According to r2SCAN+D3(BJ)-ATM, a neutral Al-on-Ga antisite (site 4 of 5) in Ga5AlP2As4 (Pmm2) (24-atom cell, from the pure elements) has a formation energy E$_f$ of -0.37 eV.

According to PET-OMat-S (machine-learned potential), a neutral indium-on-aluminum antisite (InAl) (site 1 of 4) in InAl$_2$Sb$_3$ (Pm) (48-atom cell, from the pure elements) has a formation energy E$_f$ of 0.12 eV.

At the LDA level, a neutral Al vacancy in Y2Sc3AlN6 (C2) (48-atom cell, from the pure elements) (remark: doubtful: it includes the strain energy of another functional's geometry) shows a formation energy E$_f$ of 6.76 eV.

According to rSCAN, a neutral missing oxygen atom (VO) (site 1 of 4) in Pb$_2$HfTiO$_6$ (Cm) (30-atom cell, from the pure elements) (remark: doubtful: it includes the strain energy of another functional's geometry) has a formation energy E$_f$ of 5.06 eV.

At the HSE06 level, a neutral palladium-on-nickel antisite (PdNi) in PdNi$_2$Si$_2$ (P4/mbm) (30-atom cell, from the pure elements) (remark: doubtful: it includes the strain energy of another functional's geometry) shows a formation energy E$_f$ of 0.09 eV.

According to LDA, neutral boron at an interstitial site (B$_\text{i}$) in RuIr$_6$Ga (P4/mmm) (32-atom cell, from the pure elements) (remark: doubtful: it includes the strain energy of another functional's geometry) has a formation energy E$_f$ of 0.18 eV.

At the PBEsol level, a neutral missing carbon atom (VC) (site 4 of 4) in Hf$_5$Ta$_2$C$_7$ (C2/m) (42-atom cell, from the pure elements) shows a formation energy E$_f$ of 1.08 eV.

According to r2SCAN+rVV10, a neutral Co vacancy in BaCoO2 (P3121) (36-atom cell, from the pure elements) (remark: doubtful: it includes the strain energy of another functional's geometry) has a formation energy E$_f$ of 0.18 eV.

At the r2SCAN+rVV10 level, a neutral F vacancy (site 1 of 3) in ScMnF5 (C2/c) (28-atom cell, from the pure elements) shows a formation energy E$_f$ of 6.62 eV.

According to optB88-vdW, a neutral Al vacancy (next to 3 P and 1 Sb) in Al6P2AsSb3 (P3m1) (48-atom cell, from the pure elements) (remark: doubtful: it includes the strain energy of another functional's geometry) has a formation energy E$_f$ of 3.01 eV.

At the r2SCAN level, a neutral missing nickel atom (VNi) in NiSi$_2$ (Fm-3m) (24-atom cell, Si-rich) shows a formation energy E$_f$ of 1.46 eV.

At the r2SCAN level, a neutral Ge-on-Ni antisite (11-fold site) in HfNi3Ge2 (P63/mmc) (36-atom cell, from the pure elements) shows a formation energy E$_f$ of 1.85 eV.